According to r2SCAN, Ni4Rh2Zn [No. 12] has an enthalpy of formation of -0.07 eV atom⁻¹. At the r2SCAN level, LaMgGa2Al2 [No. 164] shows a product of resistivity and electron mean free path along the least favourable axis of 60.6 ×10⁻¹⁶ Ω m². At the r2SCAN level, TiTaCrIr [F-43m] shows a reflectance at 450 nm of 62 %, a reflectance at 550 nm of 61 %, a reflectance at 633 nm of 65 % and a reflectance at 650 nm of 65 %. According to r2SCAN, Li2Sr4Cd3P6 [No. 63] has an enthalpy of formation of -0.98 eV atom⁻¹. At the r2SCAN+rVV10 level, Cs6TiS4 [No. 186] shows an interstitial electron count per f.u. of 0.25. According to r2SCAN+rVV10, Rb4La3PuSe8 [No. 166] has a number of electrons in occupied 5f states per Pu atom of 5.3, a Pu 5f-band center vs. VBM (occupied states) of -0.58 eV, a number of electrons in occupied 4p states per Se atom of 4.8 and a Se 4p-band center vs. VBM (occupied states) of -2.06 eV. According to r2SCAN+U, RaCo2(PO4)2 [No. 148] has a calculated minimum direct energy gap of 3.16 eV and a bandgap calculated with spin–orbit coupling (SOC) of 2.87 eV. At the r2SCAN+U level, K2NaCrO4 [No. 82] shows a mean atomic volume of 16.3 A^3/atom. According to r2SCAN+rVV10 shifted to the HSE06 gap, Na2TmYTe4 [No. 10] (remark: 4f levels left out) has a calculated absorption threshold measured from the band-gap energy of 1.08 eV, a photon energy hν at the 10 per micron onset of direct absorption of 3.01 eV, an absorption coefficient at 589 nm from direct transitions of 0.019 per μm and an ideal solar cell efficiency for a 0.5 μm thick absorber with direct absorption only of 4.2 %. At the r2SCAN level, Ca5Sn2N6 [No. 12] shows a C46 of -4.0 GPa. At the r2SCAN+rVV10 level, La3Se2S [No. 139] shows a modulus of rigidity of 36.4 GPa, a Young's modulus E of 94.7 GPa, a transverse contraction ratio of 0.30, a density ρ of 6.18 g/cm³, a bulk modulus (K) of 79.1 GPa and a universal anisotropic index of 3.3. At the r2SCAN+rVV10 level, (CH3NH3)2NaRuCl6 [No. 12] shows a magnetic moment of 0.04 μ_B/atom.